Simulation summary

MgO (space group Fm-3m), S on O's site, charge +3, spin 1/2, about C1 symmetry, nucleus: S with 1 O at 1.69 Å and 6 Mg at 2.20 to 2.74 Å, part of the defect and with the most spin by DD-PBE0 on HSE06 geometries (remark: this charge is never the stable one; the isotropic part lacks core polarization) => ³³S hfcc a_iso 34.8 MHz, anisotropic ³³S hyperfine parameter b (A∥ = a + 2b) 49.4 MHz